First-principles data

Formula & Space group & Case & Functional & Remark & Result & measured \\
\hline
rhombohedral ordered Mg0.2Cd0.8O & No. 160 & - & r²SCAN & - & hole mass (harmonic mean over directions) 0.342 m_e & - \\
Pr2TiCoO6 & Fm-3m & - & SevenNet-l3i5 (machine-learned potential) & without LO-TO splitting & highest zone-center phonon 777 cm⁻¹ & - \\
trigonal MoAlN2 & No. 164 & - & rSCAN & - & volume 9 Å³ per atom & - \\
rock-salt RbCl & - & -3% biaxial strain in the (001) plane & HSE & - & calculated smallest direct gap 6.414 eV & unstrained RbCl (NaCl type, Fm-3m): band gap 8.2 eV \\
KBiHf2O6 & Pmm2 & +3% uniaxial strain along [100] & PET-OMat-S (machine-learned potential) & - & volume 15 Å³ per atom & - \\
Cd5S2SeTe2 & R3m & -2.25% uniaxial strain along [0001], other dimensions held & LDA & - & energy relative to the unstrained cell 3.945 meV/atom; uniaxial stress, positive in tension -2.011 GPa & - \\
trigonal GeBi2Ga2Se7 & No. 164 & - & GGA-PBE & - & density of states within about 0.4 eV of the Fermi level 0.169 states/eV per atom & - \\
rhombohedral ordered W0.5Mo0.5 & No. 166 & - & GGA-PBEsol & - & volume 16 Å³ per atom & - \\
ZnNi3O4 & R-3m & +2% biaxial strain in the (0001) plane & rigid-ion Morse (force field) & - & volume 9 Å³ per atom & - \\
trigonal SnGe11 & No. 156 & - & PET-OMAD-S (machine-learned potential) & - & volume 24 Å³ per atom & - \\
arsenolite (As2O3) & No. 227 & - & LDA & - & shear modulus (Hill average) 14.46 GPa; Young's modulus (Hill average) 35.46 GPa; elastic constant C11 36.88 GPa; elastic constant C12 13.88 GPa; elastic constant C44 16.86 GPa & As2O3 (amorphous): shear modulus 4.5 GPa, Young's modulus 11.9 GPa \\
rhombohedral CdPbTe2 & No. 166 & -0.75% biaxial strain in the (0001) plane & GGA-PBEsol & doubtful & density of states within about 0.2 eV of the Fermi level 0.132 states/eV per atom & - \\